CuPt₂Y (P4/mmm), neutral Pt vacancy defect, 32-site supercell by r2SCAN → mean radial displacement of the defect's first coordination shell (positive outward) 0.005 Å, greatest distance moved by any host atom 0.113 Å
Ga₂N₈Sc₅Y (Cm), neutral Ga vacancy defect (5-fold site), 48-site supercell by r2SCAN → mean radial displacement of the defect's first coordination shell (positive outward) 0.180 Å, greatest distance moved by any host atom 0.425 Å
ordered W₀.₂₅Mo₀.₇₅S₀.₇₅Se₁.₂₅ (Cm), neutral S-on-Mo antisite (next to 2 S and 4 Se), 24-site supercell by r2SCAN+D3(BJ) → mean radial displacement of the defect's first coordination shell (positive outward) 0.038 Å, greatest distance moved by any host atom 0.189 Å
Hf3Zr2CN4 (R3m), neutral C-on-N antisite (site 2 of 4), 30-atom cell by r2SCAN → mean radial displacement of the defect's first coordination shell (positive outward) -0.016 Å, greatest distance moved by any host atom 0.024 Å
Ag₂Ca (Imma), neutral Ag vacancy defect, 24-site supercell by r2SCAN → mean radial displacement of the defect's first coordination shell (positive outward) -0.168 Å, greatest distance moved by any host atom 1.384 Å
TaNbMo4P6 (P-6m2), neutral Mo-on-Ta antisite, 48-atom cell by r2SCAN → mean radial displacement of the defect's first coordination shell (positive outward) -0.029 Å, greatest distance moved by any host atom 0.030 Å
AlN₇Sc₄Y₂ (R3̄m), neutral Y vacancy defect, 42-site supercell by r2SCAN → mean radial displacement of the defect's first coordination shell (positive outward) 0.165 Å, greatest distance moved by any host atom 0.175 Å
BeTe₂Zn (Pmc2₁), neutral Te vacancy defect (site 1 of 2), 32-site supercell by HSE06 → mean radial displacement of the defect's first coordination shell (positive outward) -0.104 Å, greatest distance moved by any host atom 1.024 Å
Sn₂Ta (I4/mcm), neutral Ta-on-Sn antisite, 24-site supercell by r2SCAN → mean radial displacement of the defect's first coordination shell (positive outward) -0.087 Å, greatest distance moved by any host atom 0.254 Å
Ag₅Pt₃ (R3̄m), neutral Ag vacancy defect (site 3 of 3), 32-site supercell by r2SCAN → mean radial displacement of the defect's first coordination shell (positive outward) -0.043 Å, greatest distance moved by any host atom 0.071 Å
CSi₃ (Cmcm), neutral C vacancy defect, 32-site supercell by r2SCAN → mean radial displacement of the defect's first coordination shell (positive outward) -0.193 Å, greatest distance moved by any host atom 1.321 Å
Pt₂ScZn (P4/mmm), neutral Zn-on-Pt antisite, 32-site supercell by r2SCAN → mean radial displacement of the defect's first coordination shell (positive outward) -0.002 Å, greatest distance moved by any host atom 0.095 Å
Ga6As5Sb (Pm), neutral As vacancy (site 2 of 5), 48-atom cell by r2SCAN → mean radial displacement of the defect's first coordination shell (positive outward) -0.191 Å, greatest distance moved by any host atom 0.739 Å
Au₄ScV (P4/mmm), neutral vanadium vacancy defect, 24-site supercell by r2SCAN → mean radial displacement of the defect's first coordination shell (positive outward) -0.058 Å, greatest distance moved by any host atom 0.094 Å
Ge₃NTi₅ (P6₃/mcm), neutral Ti vacancy defect (8-fold site), 36-site supercell by r2SCAN → mean radial displacement of the defect's first coordination shell (positive outward) -0.076 Å, greatest distance moved by any host atom 0.106 Å
Ge₄Ta₃Ti₃ (C2), neutral Ti vacancy defect (site 1 of 2), 30-site supercell by r2SCAN → mean radial displacement of the defect's first coordination shell (positive outward) -0.144 Å, greatest distance moved by any host atom 0.247 Å
AlO₉Sr₃Ti₂ (P3̄m1), neutral Ti vacancy defect, 45-site supercell by r2SCAN → mean radial displacement of the defect's first coordination shell (positive outward) 0.150 Å, greatest distance moved by any host atom 0.197 Å
Ga₂SiV₅ (Fmmm), neutral Ga vacancy defect, 32-site supercell by r2SCAN → mean radial displacement of the defect's first coordination shell (positive outward) -0.066 Å, greatest distance moved by any host atom 0.240 Å
CaCu₇O₁₂ (Im3̄), neutral Cu vacancy defect (6-fold site), 40-site supercell by r2SCAN → mean radial displacement of the defect's first coordination shell (positive outward) 0.096 Å, greatest distance moved by any host atom 0.251 Å
Ni₄Sb₄TiZr₂ (I4̄2m), neutral Zr vacancy defect, 33-site supercell by r2SCAN → mean radial displacement of the defect's first coordination shell (positive outward) 0.006 Å, greatest distance moved by any host atom 0.080 Å
CsCuSe₃Zr (Cmcm), neutral Cu-on-Se antisite (4-fold site), 36-site supercell by r2SCAN → mean radial displacement of the defect's first coordination shell (positive outward) 0.102 Å, greatest distance moved by any host atom 0.125 Å
V₁₁W₂ (R3̄m), neutral W vacancy defect, 52-site supercell by r2SCAN → mean radial displacement of the defect's first coordination shell (positive outward) -0.003 Å, greatest distance moved by any host atom 0.161 Å
AgCa₂Ge₃Zn₄ (P4̄m2), neutral Ge vacancy defect (4-fold site), 30-site supercell by PBEsol (remark: doubtful: the cell's symmetry or starting geometry may have kept it from a lower structure) → mean radial displacement of the defect's first coordination shell (positive outward) -0.733 Å, greatest distance moved by any host atom 0.753 Å
ordered MgIn₀.₅Al₁.₅O₄ (C2/m), neutral Al vacancy defect (6-fold site), 28-site supercell by r2SCAN → mean radial displacement of the defect's first coordination shell (positive outward) 0.173 Å, greatest distance moved by any host atom 0.321 Å
Ag₂Cr₃S₈Ta (P2/m), neutral Cr vacancy defect (site 1 of 2), 28-site supercell by r2SCAN (remark: not the ground state) → mean radial displacement of the defect's first coordination shell (positive outward) 0.065 Å, greatest distance moved by any host atom 0.230 Å
CoPt₃Si₄Ti₄ (Pm), neutral Ti-on-Pt antisite (site 3 of 3), 24-site supercell by r2SCAN → mean radial displacement of the defect's first coordination shell (positive outward) -0.007 Å, greatest distance moved by any host atom 0.122 Å
Ga₂GeNa₂S₆ (Fdd2), neutral Ga vacancy defect, 44-site supercell by HSE06 → mean radial displacement of the defect's first coordination shell (positive outward) -0.430 Å, greatest distance moved by any host atom 0.996 Å
Hf₄InN₂Zn (P6̄m2), neutral N vacancy defect, 32-site supercell by r2SCAN → mean radial displacement of the defect's first coordination shell (positive outward) 0.034 Å, greatest distance moved by any host atom 0.044 Å
SbSi₂Te₃Y₆ (P1̄), neutral Sb-on-Si antisite, 36-site supercell by r2SCAN → mean radial displacement of the defect's first coordination shell (positive outward) 0.142 Å, greatest distance moved by any host atom 0.186 Å
Sc3In3AlN7 (R3m), neutral Al-on-Sc antisite (site 3 of 3), 42-atom cell by r2SCAN → mean radial displacement of the defect's first coordination shell (positive outward) -0.097 Å, greatest distance moved by any host atom 0.098 Å
Ni₂P₂U (I4/mmm), neutral Ni-on-P antisite, 25-site supercell by PBEsol → mean radial displacement of the defect's first coordination shell (positive outward) -0.008 Å, greatest distance moved by any host atom 0.079 Å
MoNbS₈W₂ (Pmm2), neutral W vacancy defect (site 1 of 2), 24-site supercell by r2SCAN+D3(BJ) → mean radial displacement of the defect's first coordination shell (positive outward) 0.041 Å, greatest distance moved by any host atom 0.114 Å